First-principles data

- FeBaF4 (Cmc21), ferromagnetic order: WC ΔEf -3.01 eV/atom
- Al3Ta2Sc2 (P6/mmm): PBEsol ΔEf -0.33 eV/atom
- NiV2 (Fm-3m): PET-OMat-S (machine-learned potential) ΔEf 0.45 eV/atom
- Nb2Al (P63/mmc): PBEsol ΔEf -0.18 eV/atom